We ran r²SCAN on full-Heusler Ru2SiV (remark: the magnetic order is undecided) and found that its net magnetic moment is 0.0 μB per atom.
We ran r2SCAN+rVV10 on Ga2PtS6Si (space group P-1) and found that its density is 4.36 g/cm³, its energy above competing phases is 33 meV/atom and its cohesive energy is 4.25 eV/atom.
When AuSb3Ti2Zn (space group C2) is calculated with r2SCAN+rVV10 (remark: the magnetic order is undecided), the net magnetic moment is 0.0 μB per atom.
We ran r²SCAN on SrSn2O5 (space group Cmcm) and found that its density is 6.13 g/cm³, its energy above competing phases is 106 meV/atom and its cohesive energy is 4.96 eV/atom.